DFT results

Q: What does HSE06 hybrid DFT give for the Al(Si)–P(Si) pair in disilicon dinitride oxide in Cmc21 (charge +1, spin 1/2, about C1 symmetry, nucleus: O with 2 Si at 1.62 Å, 2.68 Å from the atom with the most spin)?
A: The atomic p spin population ρ_p (PAW sphere) is 0.025 electrons.

Task: estimate the HSE06 hybrid DFT result for S on O's site in monoclinic ZrO2 in P21/c (charge +3, spin 1/2, on the O site with 3 Zr at a mean 2.09 Å, about C1 symmetry, nucleus: O with 4 Zr at 2.12 to 2.31 Å, 2.89 Å from the atom with the most spin) (remark: this charge is never the stable one).
Answer: atomic p spin population ρ_p (PAW sphere) 0.018 electrons

Task: estimate the HSE06 hybrid DFT result for the Be(Al)–V(Al) pair in aluminium nitride (charge -1, spin 3/2, about Cs symmetry, nucleus: N with 3 Al at 1.85 to 1.86 Å, 3.47 Å from the atom with the most spin, mean of 2 alike) (remark: a state with opposed spins is lower; the ground state is unsure).
Answer: atomic p spin population ρ_p (PAW sphere) 0.358 electrons

Q: What does HSE06 hybrid DFT give for vanadium (V, which isn't a vacancy) on Ti's site in anatase TiO2 in I41/amd (charge +2, spin 1/2, about C1 symmetry, nucleus: O with 1 V at 1.91 Å and 2 Ti at 1.99 to 2.01 Å, 2.64 Å from the atom with the most spin) (remark: a lower, rearranged state exists)?
A: The atomic p spin population ρ_p (PAW sphere) is 0.034 electrons.

Task: estimate the HSE06 hybrid DFT result for the N(O)–Zr(Al) pair in α-aluminum(III) oxide (charge +1, spin 1/2, about C1 symmetry, nucleus: O with 4 Al at 1.86 to 1.98 Å, 2.66 Å from the atom with the most spin).
Answer: atomic p spin population ρ_p (PAW sphere) 0.017 electrons

Q: What does HSE06 hybrid DFT give for La on Zr's site next to a vacancy of O in HfZrO4 in Pc (polar orthorhombic phase, Hf and Zr in alternate (001) planes, charge 0, spin 1/2, on the O site with 1 Hf and 2 Zr at a mean 2.11 Å, about C1 symmetry, nucleus: O with 2 Zr at 2.11 to 2.34 Å and 2 Hf at 2.16 to 2.20 Å, 2.2 Å from the atom with the most spin)?
A: The atomic p spin population ρ_p (PAW sphere) is 0.020 electrons.

Task: estimate the HSE06 hybrid DFT result for the Sn(Hf)–O(i) pair in monoclinic hafnium(IV) oxide (charge +1, spin 1/2, about C1 symmetry, nucleus: O with 1 Sn at 2.03 Å, 2 Hf at 2.08 to 2.13 Å and 1 O at 2.32 Å, 2.32 Å from the atom with the most spin).
Answer: atomic p spin population ρ_p (PAW sphere) 0.060 electrons

Q: What does HSE06 hybrid DFT give for Al on Y's site next to a vacancy of O in cubic Y2O3 in Ia-3 (charge -1, spin 1/2, on the Y site with 6 O at a mean 2.28 Å, about C1 symmetry, nucleus: O with 4 Y at 2.24 to 2.34 Å, 6.18 Å from the atom with the most spin)?
A: The atomic p spin population ρ_p (PAW sphere) is 0.005 electrons.

Q: What does HSE06 hybrid DFT give for the Hf(Si)–Zr(Si) pair in quartz (silicon(IV) oxide) in P3221 (charge +1, spin 1/2, about C1 symmetry, nucleus: O with 1 Hf at 2.08 Å and 1 Zr at 2.19 Å, with the most spin)?
A: The atomic p spin population ρ_p (PAW sphere) is 0.697 electrons.